Formula	Space group	Case	Method	Remark	Result
Np2S5	#137	-	HISS	doubtful: the k-mesh, or the interpolation on it, may be too coarse	magnetic moment 0.76 μB per atom
Mg2GaAl3O8	R3m	-	DFT-HSE06	-	calculated direct band gap 5.484 eV; hole conductivity effective mass (directional harmonic mean) 1.793 m0
Sn2PbSi5	#35	-	SevenNet-0 (machine-learned potential)	doubtful: it relaxed to a cell whose proportions differ from the given one's by over 8%; without LO-TO splitting	highest Γ-point phonon frequency 441 1/cm
SrCaCoMoO6	#85	-	DFT-PBEsol	-	near-Fermi-level density of states (DOS, window half-width ≈ 0.4 eV) 0.362 states/eV per atom; largest single-site spin moment (m_max) 2.569 Bohr magnetons; total-energy difference E − E(ordered I-4) 2.351 meV atom⁻¹
L12 titanium trialuminide	-	-0.75% (001) biaxial strain	EAM (force field)	-	average volume per atom 16.5 Å³/atom
MgSnN2 (magnesium tin nitride)	#8	-	DFT-PBEsol	-	Debye temperature from elastic constants 468.1 K
ScFeO3	P4mm	-	MGGAC	-	magnetic moment 0.00 μB per atom
La2Rh2PdSn3	Amm2	+1% biaxial strain in the (001) plane	DFT-PBEsol	-	calculated energy gap 0.00 eV
SrNiCuAu	#6	+1% (100) biaxial strain	DFT-PBEsol	-	near-Fermi-level density of states (DOS, window half-width ≈ 0.2 eV) 0.472 states/eV per atom; energy relative to the unstrained structure 1.307 meV atom⁻¹; average in-plane stress (σxx + σyy)/2 (tensile > 0) 1.042 GPa
CoN	F-43m	+2% biaxial strain in the (110) plane, other dimensions held	DFT-r2SCAN	-	mean nearest-neighbor separation 1.845 Å; minimum first-shell distance around N 1.845 Å; longest N bond length in the first coordination shell 1.858 Å
Ta2PdSi2	#127	-	rev-vdW-DF2	-	near-Fermi-level density of states (DOS, window half-width ≈ 0.2 eV) 0.509 states/eV per atom
MoSn2	#70	-	DFT-r2SCAN	-	average volume per atom 20.9 Å³/atom
ordered Mg0.25Cd0.75Se0.25Te0.75	#156	-3.6% (0001) biaxial strain	HSEsol	-	onset energy of strong light absorption (abs. coeff. 10/μm) 3.062 eV; optical reflectance for 589 nm light 21.77 %; refractive index n (λ = 589 nm) 2.745; k at 589 nm 0.102; refractive index n (λ = 193 nm) 1.892; k at 193 nm 2.093
Mo3ReS6Te2	Cm	at 2 GPa	rev-vdW-DF2	-	near-Fermi-level density of states (DOS, window half-width ≈ 0.4 eV) 0.255 states/eV per atom
BeNa2GeO4	#82	-	DFT-r2SCAN	-	electron effective mass 0.44 m0
Mn5Al6	#71	-	DFT-PBEsol	-	near-Fermi-level density of states (DOS, window half-width ≈ 0.4 eV) 0.736 states/eV per atom; spin polarization near the Fermi level -42.38 %; largest single-site spin moment (m_max) 2.310 Bohr magnetons